According to r²SCAN+rVV10, a Pb dopant on an In site in AlInN2 (I-42d) (1 out of 8) (remark: doubtful) has a net spin moment of the cell of 0.375 μB and a largest spin moment on one atom of 0.062 μB.
According to WC, a slab cut parallel to the (100) plane of BaSn2Zn2 (with a thickness of about 7 Å) has a density of states within about 0.2 eV of the Fermi level of 0.408 states/eV per atom.
At the r2SCAN level, N5Nb4Ta (Amm2) shows a density of states within about 0.4 eV of the Fermi level of 0.112 states/eV per atom.
According to MS2, InPbTe2 (R-3m) has a density of states within about 0.4 eV of the Fermi level of 0.428 states/eV per atom.
According to LDA, a 2D sheet of MoNb2Se8W (remark: doubtful: it includes the strain energy of another functional's geometry) has an energy of mixing from NbWSe4 and NbMoSe4 as such sheets of -1.683 meV/atom.
According to PBE, MgZr3 (Pm-3m) has a density of states within about 0.2 eV of the Fermi level of 1.016 states/eV per atom.
According to PBE, the (11-20) face of CdMgSSe (P3m1) (t_film = 6.3 Å) has an ionization energy of 6.19 eV.
According to LDA, C5Ge3Si4Sn4 (Pm) has a density of states within about 0.4 eV of the Fermi level of 0.149 states/eV per atom.
At the PBEsol level, Bi2HfSb4Sr (P4/mmm) shows a density of states within about 0.4 eV of the Fermi level of 0.611 states/eV per atom.
At the PBE+D3(BJ) level, Mo2NbS8W (Pmm2) shows an energy of mixing from WMoS4 and NbMoS4 in the Pmma structure of 1.332 meV/atom.
According to PBEsol, AgInBr4 (P21/c) has a volume of 28.4 Å³/atom.
At the MACE-MPA-0+D3(BJ) (machine-learned potential) level, O2PbSn (P4/nmm) shows a volume of 19.5 Å³/atom.
At the PBEsol level, a neutral vacant Cd site (4-fold site) in AsCd2I (R3m) (28-site supercell) (remark: doubtful: the moment doesn't fit the electron count, so bands are partly filled on this k-mesh) shows a net spin moment of the cell of 1 μB and a largest spin moment on one atom of 0.308 μB.
At the PBEsol level, CoNiSi4 (R-3m) shows a lattice constant a of 3.779 Å, a lattice constant c of 18.53 Å, a density of 4.999 g/cm³, a mean distance to the nearest neighbour of 2.296 Å and a shortest distance between two atoms of 2.282 Å.
According to LDA, a neutral vacant Si site (site 1 of 2) in GeN8Si5 (I-4) (28-site supercell) has a mean outward shift of the defect site's first shell of neighbours of 0.190 Å and a largest shift of a host atom of 0.234 Å.
At the PBEsol level, the (111) face of Cu3Au-type Cu3Pd (t_film = 4.2 Å) shows a work function of 5.06 eV.
At the PBEsol level, the (110) face of C2NbTa (P4/mmm) (t_film = 6.7 Å) shows a mean distance to the nearest neighbour of 2.153 Å, a distance between the film's outermost nuclei of 4.644 Å and a shortest distance between two atoms of 2.075 Å.
At the PBE level, the (10-11) face of CO3Rb2 (P6_3/mcm) (t_film = 4.1 Å) shows an ionization energy of 3.37 eV.
At the PBEsol level, the (100) face of Ge2W (I4/mmm) (t_film = 6.6 Å) shows a surface energy of 2.26 J/m2.
At the rigid-ion Morse (force field) level, the (100) face of theta-Al2O3 (t_film = 5.7 Å) shows a surface energy of 1.70 J/m2. In the lab, Al2O3 (phase not stated) shows a mean surface energy of 0.905 J/m² (face).
At the r2SCAN level, NiPdPt6Si8 (Pm) (remark: doubtful: it includes the strain energy of another functional's geometry) shows a formation energy of -0.64 eV/atom.
At the PBEsol level, a neutral Zn-on-Ga antisite in spinel ZnGa2O4 (Fd-3m) (28-atom cell, from the pure elements) shows a formation energy of 2.96 eV.
According to PBE+D3(BJ), Cs2Pb2Br3Cl3 (Fmmm) has a mean electron effective mass of 0.23 m_e.
At the PBEsol level, the (11-20) face of LiO3Sb (R-3) (t_film = 5.2 Å) shows a surface energy of 1.00 J/m2.
According to PBEsol, a C dopant on a N site in LaN3O6 (R3m) (16.7% C substitution) has a lattice constant a of 10.47 Å, a lattice constant c of 4.251 Å, a mean distance from the doped site to its 2 nearest neighbours of 1.237 Å and a change in volume per atom of 0.863 %.
According to PET-OMat-S (machine-learned potential), N3PW2 (Cm) has a bulk modulus of 283 GPa.
According to r²SCAN+D3(BJ), the (100) face of tetragonal OSZr (P4/nmm) (t_film = 9.0 Å) has an ionization energy of 6.15 eV.
At the PBEsol level, GeSeSn2Te2 (P3m1) (remark: without LO-TO splitting) shows a highest zone-center phonon frequency of 158 cm-1.
At the PBE level, the (100) surface of Mg5CdO6 (C2/m) (4.6 Å film) shows a work function of 3.84 eV.
At the PBE level, the (100) face of GeRe2Si (P2_1) (t_film = 9.7 Å) shows a surface energy of 1.85 J/m2.
According to SevenNet-0 (machine-learned potential), the (010) face of P2SSi2 (Cmc2_1) (t_film = 12.5 Å) has a surface energy of 0.51 J/m2.
At the LDA level, MoN2V (P-3m1) (remark: doubtful: it includes the strain energy of another functional's geometry) shows a formation energy of -1.39 eV/atom.